crystal  space group  system  functional  remark  result
CdCN<sub>2</sub>  R-3m, rhombohedral  (10-14)-oriented surface, top layer N, then CdC, from the bulk band edges  HSE06  -  CBM depth below vacuum 2.44 eV
cesium mercury chloride CsHg<sub>5</sub>Cl<sub>11</sub>  C2/m, monoclinic  (110)-oriented surface, top layer Cl, then HgCl, from the bulk band edges  HSE06  -  ionization potential (IP) 8.06 eV
Sc<sub>5</sub>Ga<sub>3</sub> intermetallic  C2/m, monoclinic  (13-2)-oriented surface, top layer Sc, then ScGa  r2SCAN  -  outward displacement of the outermost Sc atoms relative to the slab centre -0.35 Å
strontium vanadium oxide Sr<sub>3</sub>VO<sub>6</sub>  Cmc2<sub>1</sub>, orthorhombic  (110)-oriented surface, top layer O, then Sr and O, from the bulk band edges  HSE06  -  ionization potential (IP) 5.24 eV
Sr<sub>2</sub>Ge<sub>2</sub>Se<sub>5</sub>  P2<sub>1</sub>/c, monoclinic  V<sub>Ge</sub>, Wyck. 4e, frac. coords [0.49, 0.02, 0.69]  r²SCAN+rVV10 with HSE06 band edges  further charges may be stable  (0/2+) charge transition level above the VBM 0.87 eV; (0/2+) charge transition level below the CBM 1.28 eV; acceptor ionization energy (-/0) 1.41 eV; (-/0) charge transition level below the CBM 0.74 eV; (2-/-) charge transition level above the VBM 1.51 eV; (2-/-) charge transition level below the CBM 0.64 eV
indium aluminum arsenide In<sub>2</sub>AlAs<sub>3</sub>  I-4m2, tetragonal  V<sub>Al</sub>  r²SCAN+rVV10 with HSE06 band edges  -  no. of unpaired electrons for defect charge +1 0.00; no. of unpaired electrons for defect charge -2 1; no. of unpaired electrons for defect charge -3 0.00
Y<sub>0.667</sub>Sc<sub>5.333</sub>WO<sub>12</sub>  R-3, rhombohedral  substitutionally disordered alloy  r2SCAN  -  ΔH<sub>f</sub> -3.56 eV per atom
thallium copper thorium selenide TlCuThSe<sub>3</sub>  Cmcm, orthorhombic  Tl<sub>Cu</sub>, in the growth limit that most favours this defect  r²SCAN+rVV10 with HSE06 band edges  further charges may be stable  formation energy in the +2 charge state with the Fermi level at the valence band maximum 0.28 eV; formation energy in the +1 charge state with the Fermi level at the valence band maximum 1.04 eV; formation energy in the 0 charge state with the Fermi level at the valence band maximum 1.73 eV; formation energy in the -1 charge state with the Fermi level at the valence band maximum 3.66 eV; formation energy in the -2 charge state with the Fermi level at the valence band maximum 5.37 eV; formation energy in the -3 charge state with the Fermi level at the valence band maximum 7.60 eV
erbium gold antimonide Er<sub>5</sub>Au<sub>2</sub>Sb  I4/mcm, tetragonal  (101)-oriented surface, top layer a half-occupied layer of Er, then Er and Au  r2SCAN  -  surface formation energy 1.27 J/m^2
R-Nb<sub>2</sub>O<sub>5</sub>  -  C<sub>O</sub>, 2a position with (x, y, z) = (0, 0, 0)  r²SCAN with HSE06 band edges  -  FWHM at 300 K of the luminescence from hole capture by a centre of charge 0 0.60 eV
elpasolite-type (NH<sub>4</sub>)<sub>2</sub>NaInF<sub>6</sub>  -  (110)-oriented surface, top layer 2 F, then 2 H  r2SCAN  -  filled surface-state position with respect to the VB maximum 0.66 eV; isotropic part of the surface stress tensor (positive for tension) -0.2 N/m
aluminum chromium vanadium sulfide AlCr<sub>3</sub>VS<sub>8</sub>  R3m, rhombohedral  (12-32)-oriented surface, top layer S, then CrS (out of Cr<sub>2</sub>S<sub>3</sub>), VS<sub>2</sub> (out of CrVS<sub>4</sub>) and Al, from the bulk band edges  r2SCAN  -  ionization potential (IP) 6.10 eV
NbW4Mo3  Pmmm  (010) surface, ending in NbW2Mo over W2Mo2  r2SCAN  -  work function 4.66 eV
silver palladium fluoride Ag<sub>2</sub>PdF<sub>6</sub>  P4<sub>2</sub>/mnm, tetragonal  (101)-oriented surface, top layer AgF, then F, from the bulk band edges  HSE06  -  CBM depth below vacuum 5.66 eV
zinc oxide ZnO  -  N<sub>O</sub>–S<sub>O</sub> pair  HSE06  N_O–S_O can rearrange into a lower defect  acceptor ionization energy (-/0) 1.62 eV; (-/0) charge transition level below the CBM 0.91 eV
bismuth manganese vanadium oxide BiMnVO<sub>5</sub>  P-1, triclinic  (113)-oriented surface, top layer Bi<sub>0.5</sub>O (out of BiMnVO<sub>5</sub>), then a half-occupied layer of BiMnVO<sub>5</sub>, Bi<sub>0.5</sub>MnVO<sub>4</sub> (out of BiMnVO<sub>5</sub>) and BiMnVO<sub>5</sub>, from the bulk band edges  r²SCAN+U  -  CBM depth below vacuum 3.52 eV
Ba0.65Ca0.35MoO4  I41/a  random alloy  r2SCAN  -  mean nearest-neighbour Ba–O distance 2.73 Å; mean nearest-neighbour Ca–O distance 2.54 Å
TiAl<sub>3</sub> intermetallic  I4/mmm, tetragonal  single platinum impurity atom  r2SCAN  it replaces Al  solution energy at the solubility limit 0.44 eV; volume change of the host lattice -0.5 Å³ per solute atom
NiGaCr4Se8  F-43m  (111) surface, ending in half a plane of Cr over Ni, from the bulk band edges  r2SCAN  -  CBM depth below vacuum 4.91 eV
yttrium scandium oxide Y<sub>3</sub>ScO<sub>6</sub>  R-3, rhombohedral  N<sub>O</sub>, Wyck. 18f, x/a = 0.03, y/b = 0.21, z/c = 0.4  HSE06  -  emission bandwidth at 300 K for electron capture by a center of charge 0 0.65 eV
lithium palladium oxide Li<sub>2</sub>PdO<sub>2</sub>  Immm, orthorhombic  N<sub>O</sub>  r²SCAN with HSE06 band edges  -  FWHM at 300 K of the luminescence from hole capture by a centre of charge -1 0.46 eV
ordered Rb<sub>0.5</sub>Na<sub>0.5</sub>ZnP  P-3m1, trigonal  Rb<sub>Na</sub>, in the growth limit that most favours this defect  r²SCAN with HSE06 band edges  -  E<sub>form</sub> (E<sub>F</sub> at midgap) 0.80 eV
α-quartz SiO2  P3221  S on O's site next to a vacancy of Si  PBE0  the host may rearrange around v_Si(-2)  association energy (S<sub>O</sub><sup>×</sup> + V<sub>Si</sub>′′ → (S<sub>O</sub>-V<sub>Si</sub>)′′, energy cost of separating the pair) 4.42 eV
SnAsSe<sub>3</sub>  P6<sub>3</sub>mc, hexagonal  -  r²SCAN+rVV10  -  V/N 24.5 Å³ per atom